Simulation summary

Fe3Si4O12 (P-1) was studied in r2SCAN+U+rVV10, where its maximum magnetic moment on an individual atom equals 3.91 μ_B, its magnetisation μ0M equals 0.00 T and its FM stabilisation energy against the most favourable competing order equals -41 meV per magnetic atom.

Within DFT (r2SCAN), Nb3Fe2CoC (Fd-3m) is found to have a calculated Eg of 0.00 eV.

orthorhombic cobalt diselenide (Pnnm) was studied in r2SCAN+rVV10, where its maximum magnetic moment on an individual atom equals 1.11 μ_B, its magnetisation μ0M equals 0.23 T, its Fermi-level spin polarization magnitude equals 100 % and its FM stabilisation energy against the most favourable competing order equals 69.8 meV per magnetic atom.

LiSc2S3 (P-3m1) was studied in the RPA on formation and cohesion (on r2SCAN's orbitals), where its RPA-calculated E_form equals -2.02 eV atom⁻¹ and its RPA cohesive energy equals 4.94 eV atom⁻¹.

Within DFT (r2SCAN), CaBi2TeSe3 (P2/m) is found to have a calculated Eg of 1.20 eV.

Within DFT (r2SCAN), lead zirconate titanate 50/50 (Pb2ZrTiO6) (P4mm) is found to have a G of 47 GPa and a tensile modulus of 123 GPa. Experiment gives PbZr0.5Ti0.5O3 (alloy) a shear modulus of 30 GPa (ceramic, sample possibly porous).

LaY3H6 (R-3m) was studied in r2SCANh, where its calculated Eg equals 0.00 eV.

Within DFT (r2SCAN), monazite-type yttrium(III) phosphate is found to have a magnetic moment per atom of 0.00 μ_B/atom.

Within DFT (r2SCAN), CrAuAl2 (R3m) is found to have a cell volume per atom of 16.6 A^3/atom.

NaCu2O2 (C2/m) was studied in r2SCAN+U, where its magnetic moment per atom equals 0.00 μ_B/atom.

In3B4 (Pmmm) was studied in DFT (r2SCAN), where its magnetic moment per atom equals 0.00 μ_B/atom.

tricobalt tetraselenide (Co3Se4) (P-31m) was studied in DFT (r2SCAN), where its G equals 49 GPa and its tensile modulus equals 122 GPa.

Nb3Mo9Mn8C4 (R32) was studied in DFT (r2SCAN), where its G equals 104 GPa and its tensile modulus equals 265 GPa.

Within r2SCAN+rVV10, Tl4SnS4 (C2/m) is found to have a magnetic moment per atom of 0.00 μ_B/atom.

Within r2SCAN+rVV10, Ag3GaI4 (Cm) is found to have a density of 5.62 g/cm³, an energy relative to competing phases of 123 meV atom⁻¹ and a cohesive energy Ec of 2.53 eV atom⁻¹.

Within r2SCAN+U, the (01-12) surface of CrMoF6 (R-3) is found to have an ionisation energy of 7.79 eV.

Sn2VO4F (P21/c) was studied in r2SCAN+rVV10, where its magnetic moment per atom equals 0.00 μ_B/atom.

InMoO (P-3) was studied in DFT (r2SCAN), where its cell volume per atom equals 16.6 A^3/atom.

Within DFT (r2SCAN), Rh3O4F (Cm) is found to have a G of 61 GPa and a tensile modulus of 155 GPa.

Within r2SCAN+U, PtAu2CrO6 (Pc) (remark: the magnetic order is undecided) is found to have a maximum magnetic moment on an individual atom of 2.15 μ_B, a magnetisation μ0M of 0.20 T, a Fermi-level spin polarization magnitude of 74 % and a FM stabilisation energy against the most favourable competing order of 0.0 meV per magnetic atom.

Within DFT (r2SCAN), beta-potassium silyl is found to have a magnetic moment per atom of 0.00 μ_B/atom.

Within PBEsol+DMFT at 600 K with a fixed double counting, paramagnetic, MgMn2C (P63/mmc) (double counting: fixed, bands: pbesol, kelvin: 600) is found to have a DMFT gap in the paramagnetic phase of 0.0 eV, a ratio of the DMFT effective mass to the band mass of 4.41, a Sommerfeld parameter γ per f.u. in dynamical mean-field theory (DMFT) of 59.8 mJ/(mol K²), a long-time local moment from DMFT of 1.90 μ_B and a DMFT instantaneous local magnetic moment of 2.61 μ_B.

CoScO3 (Pnma) was studied in the RPA on formation and cohesion (on r2SCAN's orbitals), where its RPA cohesive energy equals 5.61 eV atom⁻¹.

Within DFT (PBEsol), Lu2VMnC3 (Cm) is found to have a bulk modulus of 169 GPa.